Computed values

vanadium diarsenide (space group C2/m, #12) by r2SCAN => field gradient Vzz (V) -3.04 ×10²¹ V/m², field gradient's asymmetry (V) 0.61, quadrupole coupling size (V) 3.82 MHz, highest NQR line (V) 0.787 MHz
GdHfF7 (space group P21) by r2SCAN => field gradient Vzz (Gd) 8.27 ×10²¹ V/m², field gradient's asymmetry (Gd) 0.78, quadrupole coupling size (Gd) 254 MHz, highest NQR line (Gd) 139 MHz, field gradient Vzz (Hf) 4.37 ×10²¹ V/m², field gradient's asymmetry (Hf) 0.84
YbOCl (space group R-3m) by r²SCAN+rVV10 => field gradient Vzz (O) -1.52 ×10²¹ V/m², field gradient's asymmetry (O) 0.00, quadrupole coupling size (O) 0.940 MHz, highest NQR line (O) 0.282 MHz, field gradient Vzz (Cl) 2.03 ×10²¹ V/m², field gradient's asymmetry (Cl) 0.00
RbSrLaBr₆ (space group P-31c, #163) by r²SCAN+rVV10 => field gradient Vzz (Rb) 1.02 ×10²¹ V/m², field gradient's asymmetry (Rb) 0.00, quadrupole coupling size (Rb) 3.29 MHz, highest NQR line (Rb) 1.65 MHz, field gradient Vzz (Sr) 0.88 ×10²¹ V/m², field gradient's asymmetry (Sr) 0.00